Computed values

Calculations on one added atom of carbon in cobalt disilicide (space group #225) (Co-site kick-out, with the displaced Co kept in the cell) with RPBE (remark: not checked against measurements; probably only metastable against splitting into two defects) yield a relative formation energy of C (most stable site = 0) under extreme Co-rich conditions, at which a native defect forms at no energy cost of 0.25 eV, a relative formation energy of C (most stable site = 0) under extreme Si-rich conditions, at which a native defect forms at no energy cost of 1.15 eV and a ΔEf relative to the most stable C site (midpoint chemical potentials) of 0.70 eV.